DFT results

Calculations on a sheet of HfZrSnSeS5 with GGA-PBEsol yield a mixing energy relative to isostructural HfZrSnSe$_6$ and HfZrSnS$_6$ sheets of 9.286 meV per atom.